Task: estimate the ωB97M-V//r2SCAN+rVV10 result for the reaction Zr(CH3COO)4* → Zr(CH3COO)4(g) at the added Zr atom (originally bonded to 6 F) on β-ZrF4(100) with one extra ZrF4 unit (1.54 nm² cell) (remark: not checked against measurements; a state may be metastable).
Answer: desorption energy of the etch product 3.93 eV

Q: What does r2SCAN meta-GGA give for Cr-doped wurtzite GaN with Cr on 4.17% of cation sites (stress-free, one quasi-random Ga46Cr2N48 cell) (remark: not checked against measurements; the gap is narrow, which makes responses unsure)?
A: The longitudinal sound speed along c at open circuit is 8.02 km/s.

Q: What does DFT (PBEsol) give for the band of the antisymmetric C-H stretch of CH3 bonded to C (2 modes per cell) at the reacting site after the step O-H* + (O)2Hf(NEtMe)2* → (O)3Hf(NEtMe)* + HNEtMe (earlier: Hf(NEtMe)4 binds at O-H and loses NEtMe as HNEtMe, then the grafted group loses NEtMe as HNEtMe to another O-H) on amorphous SiO2 with a surface OH density of 4.1 nm⁻² (1.5 nm² cell) (remark: not checked against measurements; one small patch, and a learned potential made the glass; the product may have lower forms)?
A: The infrared intensity (per cell, field normal to the surface) is 13 km/mol.

Q: What does r2SCAN with semicore states give for an O atom (bonded to 4 Zn at 1.91 to 2.00 Å) in amorphous 5:1:6 indium-gallium-zinc oxide (defect-free, quenched sample 7) (remark: such values missed their lab check; a learned potential made the glass)?
A: The quadrupole coupling C_Q of ¹⁷O is -2.06 MHz.

Q: What does ωB97M-V/C-PCM//B3LYP-D4 give for the aqueous reaction of HBr with Ti(OH)3-NHTi(OH)3 (a model cluster for the oxidised surface of titanium nitride) that breaks the Ti–N bond (3 further explicit waters, etchant at 1 mol/L, its parts already together, a path on which the metal first binds the new group) (remark: this method missed its lab check; includes the metal's uptake of water; the metal may hold too few waters; forms with a further bridge, which can be much lower, were left out)?
A: The Gibbs energy of the reactant complex relative to the separated reactants (25 °C) is -78.7 kJ/mol, the Gibbs energy of the first transition state relative to the separated reactants (Ti-Br forms, 25 °C) is -64.3 kJ/mol, the Gibbs energy of the intermediate relative to the separated reactants (with the bond whole and a new group other than water on the metal, 25 °C) is -78.7 kJ/mol and the Gibbs energy of the product complex relative to the separated reactants (25 °C) is -132.2 kJ/mol.

Task: estimate the r2SCAN meta-GGA result for an O vacancy near the interface of amorphous La2O3 on amorphous HfO2 (3.2 Å into the amorphous HfO2 from interface 2, at a site bonded to 3 Hf) (remark: one site in one model; the glass itself may hold the carrier; the same calculation in HSE06 missed its lab check).
Answer: transition level above valence band of amorphous La2O3 (0/-1) 3.35 eV and transition level above valence band of amorphous La2O3 (-1/-2) 3.62 eV

Task: estimate the r2SCAN ΔSCF result for a scandium-for-titanium substitution (ScTi) in rutile (titanium dioxide) (charge -1, atom: O with 2 Ti at 1.90 to 1.91 Å and 1 Sc at 2.07 Å, 2.1 Å from the defect) (remark: such values missed their lab check).
Answer: core-level O 1s binding-energy shift (relative to the perfect crystal) -0.13 eV, initial-state part of the O 1s shift (relative to the perfect crystal) -0.23 eV and final-state (screening) part of the O 1s shift (relative to the perfect crystal) 0.10 eV

Q: What does r2SCAN+rVV10 give for the reaction AsCl3(g) → AsCl2* + Cl* (dissociative adsorption; AsCl2 goes to the Si rest atom and Cl to the Si adatom) at an adatom and the nearest rest atom (bare Si and bare Si) on clean Si(111)-2×2 with adatoms (1.54 nm² cell) (remark: not checked against measurements)?
A: The adsorption energy before reaction (negative if bound) is -0.67 eV and the reaction energy (from the separated reactants to the product) is -2.92 eV.

Q: What does harmonic transition-state theory on RPBE//rev-vdW-DF2 give for the release of adsorbed cyclopentadienyl and SiI3 from cyclo[CH(SiI3)CHCHCHCH]* on Si-terminated ZrSi2(021) (axis setting c < a < b)?
A: The log10 of the forward rate constant in s⁻¹ (200 °C) is 1.7, the log10 of the forward rate constant in s⁻¹ (300 °C) is 3.9, the log10 of the forward rate constant in s⁻¹ (400 °C) is 5.5, the log10 of the backward rate constant in s⁻¹ (300 °C, per site at unit coverages) is -0.8 and the log10 of the reaction probability per collision from the gas (300 °C) is -16.6.

Task: estimate the HSE06 + one-dimensional multiphonon theory result for Li on Zn's site next to N on O's site in InGaZnO4 [P2/m] (with its cations ordered, on the O site with 2 Ga + 2 Zn neighbours at a mean 1.99 Å, net spin 1 μB at charge +3 and 2 μB at charge +2, in a metastable form at charge +2) (remark: one charge is never the lowest (negative U); from an extrapolated curve; near or past the s-wave limit, so it only shows fast capture; such values missed their lab check badly, and real capture can be far faster).
Answer: direct multiphonon capture cross-section at 300 K (electron capture at charge +3) 9e-13 cm², direct multiphonon capture cross-section at 150 K (electron capture at charge +3) 5.2e-13 cm², direct multiphonon capture cross-section at 450 K (electron capture at charge +3) 1.1e-12 cm², direct multiphonon capture coefficient at 300 K (electron capture at charge +3) 2.1e-05 cm³/s and activation energy of the capture cross-section near 300 K (electron capture at charge +3) 0.02 eV

Task: estimate the r2SCAN+rVV10 result for the Al(001)/P4mm-PbTiO3(001)/Al(001) junction in short circuit (16 cation planes thick, ending in TiO2 below and PbO above, fcc Al strained to fit the film, abrupt single-domain model, polarized away from the top interface) (remark: not checked against measurements; an electrode reconstructed).
Answer: out-of-plane strain in the film's middle (relative to the bulk at the same in-plane lattice) -2.5 %

Task: estimate the dielectric-dependent range-separated hybrid r2SCAN result for B interstitial impurity inside a free-standing octahedral (1T) SnS2 monolayer (remark: a further charge may be stable; a charge is only barely stable).
Answer: most stable charge with Fermi level in mid gap 1 e, highest stable charge 2 e and lowest stable charge -1 e

Task: estimate the TASK on r2SCAN geometries result for Ta-doped InGaZnO4 (R3m, 6.25% of Zn sites, 7.7×10²⁰ cm⁻³) (crystal with Ga and Zn in separate layers, periodic array of neutral dopants, at the undoped r2SCAN lattice, site symmetry m, no spin-orbit coupling) (remark: not checked against measurements).
Answer: mean energy of the Ta d level in the conduction band (above the valence band edge) 4.53 eV, bottom of the Ta d level in the conduction band (above the valence band edge) 4.50 eV, top of the Ta d level in the conduction band (above the valence band edge) 4.57 eV, filling of the Ta d level in the conduction band 0.0 % and share on Ta of the Ta d level in the conduction band 68 %

Q: What does RPBE give for Co at the coincidence interface of Mo(110) with N-terminated wurtzite AlN(000-1) (one solute atom per 0.84 nm², matched at 6:5 surface cells, rotated by 19.5°, AlN strained by 1.4% and -0.6%) (remark: the same calculation in r2SCAN missed its lab check; an idealized interface, with no sites tried inside the AlN; includes a transfer of charge that parted faces wouldn't have)?
A: The Rice-Wang change in the work of separation per solute atom (negative if embrittling) (solute on the AlN fracture surface) is -1.04 eV.

Q: What does PBE0-D3(BJ)/SMD//B3LYP-D4 give for the aqueous cleavage of the Ge-O bond of Ge(GeH3)2(OH)-OGeH3 (a cluster model of germanium's native oxide) by HF2⁻ (3 further explicit waters, etchant at 1 mol/L, associative path) (remark: this method missed its lab check)?
A: The Gibbs energy barrier at 25 °C (largest rise from the reactants or any minimum reached first) is 47.5 kJ/mol and the log10 of the Eyring rate per bond in s⁻¹ (25 °C, 1 mol/L of etchant) is 4.5.

Q: What does rev-vdW-DF2//r2SCAN+rVV10 give for the reaction AlCl3(g) + H* → AlCl2* + HCl(g) (exchange with a surface group; the molecule's Cl atom bonds to the surface group's H atom, and the rest of the molecule stays on the surface) at a surface N atom on H/GaN(000-1) (H on three top atoms in four, 1.05 nm² cell) (remark: not checked against measurements)?
A: The adsorption energy before reaction (negative if bound) is -3.25 eV and the reaction energy (from the separated reactants to the separated products) is -0.47 eV.

Q: What does ωB97X-D3(BJ) give for the gas-phase abstraction W((CH3)3CN)2(N(CH3)2)2 + CH3 → W(CH3C(CH2)(CH3)N)((CH3)3CN)(N(CH3)2)2 + CH4?
A: The activation entropy at 298 K and 1 bar (from separated reactants, doublet path) is -142.1 J/(mol K) and the zero-point contribution to the activation enthalpy (from separated reactants, doublet path) is -2.7 kJ/mol.

Task: estimate the ωB97M-V/SMD//B3LYP-D4 result for the oxidative attack of HO2⁻ on the Si-C bond of Si(OH)2F-CH3 (a low-k organosilicate cluster model) in aqueous solution (3 further explicit waters, etchant at 1 mol/L, multistep oxidation) (remark: this method missed its lab check; probably too high, as this functional overestimates saddles with a long O-O bond).
Answer: electronic energy of the second transition state relative to the separated reactants (C-O forms, Si-C breaks, O-O breaks and H transfer) 45.2 kJ/mol

Task: estimate the RPBE result for a single tantalum atom on the (100) face of palladium (remark: the same calculation in r2SCAN+rVV10 missed its lab check on metal adatoms; the adatom is metastable, as it's lower once it enters or rearranges the surface; the program warned about an electronic state; the slab's magnetism may be an artefact).
Answer: adsorption energy from the free atom (negative if bound) -7.800 eV

Q: What does RPBE//rev-vdW-DF2 give for Al(CH3CH(CH2)CH3)(acac) adsorbed on Al/Cu-terminated θ-CuAl2(101) (acac: acetylacetonate) (remark: the same calculation in rev-vdW-DF2 missed its lab check)?
A: The formation energy (against Al(s), CH4(g), H2O(g) and H2(g)) is 7.92 eV.

Task: estimate the LAK on r2SCAN geometries result for an O atom (bonded to 1 Ga and 3 Zn; 3.88 Å from the defect) at interstitial H (charge -1; as a hydroxyl; nearest metals Zn at 2.6 Å, Ga at 2.6 Å, Zn at 2.7 Å, Zn at 2.8 Å and Ga at 2.9 Å) in amorphous gallium zinc oxide with an atomic Ga:Zn ratio of 1:1 (remark: such values missed their lab check; a learned potential made the glass; metals trap two of the electrons).
Answer: quadrupole coupling C_Q of ¹⁷O 2.02 MHz

Task: estimate the r2SCAN with HSE06 band edges + a polaron self-interaction correction result for a cadmium-for-aluminum substitution (CdAl) in cubic aluminum phosphide (in the growth that favours it most, with chemical potentials relative to the elements of -0.07 eV for Cd and -1.23 eV for Al) (remark: not checked against measurements).
Answer: formation energy with Fermi level at valence band top (charge 0) 1.23 eV

Task: estimate the r2SCAN with half a core hole result for the mean spectrum of 8 random O atoms in amorphous indium zinc oxide with an atomic In:Zn ratio of 1:1 (defect-free, quenched sample 7, 1 eV broadening, energy scale calibrated to ZnO's measured peak) (remark: such values missed their lab check; a learned potential made the glass).
Answer: onset of the O K-edge absorption (where the cross-section reaches 0.25 Mb) 531.26 eV, centroid of the O K-edge absorption (over 528 to 548 eV) 538.53 eV, peak energy of the O K-edge absorption (1st of 2 peaks) 534.1 eV and peak energy of the O K-edge absorption (2nd of 2 peaks) 538.1 eV

Task: estimate the r2SCAN on HSE06 geometries result for a copper-for-yttrium substitution (CuY) in cubic yttrium oxide [Ia-3] (charge 0, spin 1, on the Y site with 6 O at a mean 2.28 Å, about S6 symmetry, nucleus: Y with 6 O at 2.25 to 2.32 Å, 3.44 Å from the atom with the most spin, mean of 6 alike) (remark: hardly checked against measurements for such a metal; the isotropic part lacks core polarization).
Answer: isotropic ⁸⁹Y hyperfine coupling a 1.14 MHz and axial ⁸⁹Y hyperfine coupling b (A∥ = a + 2b) -0.14 MHz